Calculated properties

| formula | system | theory | remark | result |
|---|---|---|---|---|
| free-standing ZrO₂(111) (cubic P-43m parent phase, thickness of 5 cation layers) | with 1 HF taken up on each face per 45 Å² cell | r2SCAN+rVV10 | not checked against measurements; the film left that phase as it relaxed, and what it became depends on the search | Δd_1,2/d_bulk (cation layers counted from the surface, average of both surfaces) 0.2 %; Δd_2,3/d_bulk (cation layers counted from the surface, average of both surfaces) 0.9 % |
| unsupported 8-cation-layer (101) slab cleaved from ferroelectric o-HfO₂ (Pca21) | polar axis c, bare | r2SCAN+rVV10 | this method missed its lab check; it may have no barrier to the lower form; only metastable | interlayer relaxation between cation layers 1 and 2 relative to the bulk (numbered from the positive polar surface) -25.2 %; interlayer relaxation between cation layers 2 and 3 relative to the bulk (numbered from the positive polar surface) 11.8 %; interlayer relaxation between cation layers 3 and 4 relative to the bulk (numbered from the positive polar surface) -2.9 %; interlayer relaxation between cation layers 4 and 5 relative to the bulk (numbered from the positive polar surface) 1.2 %; interlayer relaxation between cation layers 5 and 6 relative to the bulk (numbered from the positive polar surface) 2.6 %; interlayer relaxation between cation layers 6 and 7 relative to the bulk (numbered from the positive polar surface) 7.0 % |